Calculated properties

Within SCAN, a freestanding sheet of W₂NbReS₈ (tungsten niobium rhenium sulfide) (remark: doubtful: it includes the strain energy of another functional's geometry) is found to have a mixing energy relative to isostructural WReS₄ and WNbS₄ sheets of -132.7 meV per atom.